Computed values

* Fe<sub>2</sub>BP<sub>3</sub>O<sub>12</sub> [P6<sub>3</sub>/m], at 300 kelvin: r²SCAN+U κ<sub>L</sub> 5.9 W m⁻¹ K⁻¹, isotopically pure lattice thermal conductivity 5.9 W m⁻¹ K⁻¹, lattice contribution to the thermal conductivity with 100 nm grains 3.4 W m⁻¹ K⁻¹, lattice thermal diffusivity 2.6 mm²/s, C<sub>V</sub>/V 2.22 MJ/(m³ K), heat-capacity-weighted anharmonic linewidth-to-frequency ratio in percent 2.1
* Mg<sub>2</sub>InVN<sub>4</sub> [Pmn2<sub>1</sub>]: r²SCAN static dielectric constant ε<sub>0</sub> 11.8
* Ba3CaIrO6 [R-3c]: r²SCAN computed band gap 0.19 eV
* Cu<sub>2</sub>SiS<sub>3</sub> [Imm2]: HSE06 + SOC undoped Seebeck coefficient α at 600 K (scattering rate ∝ DOS) -624 uV/K, undoped Seebeck coefficient α at 900 K (scattering rate ∝ DOS) -418 uV/K
* Rb<sub>2</sub>SnO<sub>2</sub> [P2<sub>1</sub>2<sub>1</sub>2<sub>1</sub>], at 300 kelvin: r²SCAN lattice thermal conductivity along the a axis 0.89 W m⁻¹ K⁻¹, κ<sub>ph</sub> ∥ b 0.85 W m⁻¹ K⁻¹, phonon thermal conductivity parallel to c 0.55 W m⁻¹ K⁻¹
* tetragonal zircon BiVO4 [I41/amd], at 300 K: r²SCAN cubic anharmonic force as a percentage of the harmonic force at classical thermal displacements 14, percentage contribution of four-phonon processes to the scattering of heat-carrying phonons 20, percentage contribution of tunneling to thermal conductivity 24
* IrSbSe<sub>4</sub> [C2/m]: r²SCAN+rVV10 and r²SCAN band center of the strongest IR absorption 162 cm^-1, infrared intensity I<sub>IR</sub> of the strongest IR-active phonon 257 km/mol, total IR intensity 780 km/mol, highest longitudinal-optic (LO) polar mode frequency 243 cm^-1
* ZnVSF<sub>5</sub> [P-1]: r²SCAN+U and PBEsol+U optical permittivity ε<sub>opt</sub> 3.25, ε<sub>ion</sub> 3.03, refractive index 1.80, linear birefringence 0.553, normal-incidence reflectance below the band gap 0.082, electronic dipole polarizability 16.0 Å³ per formula unit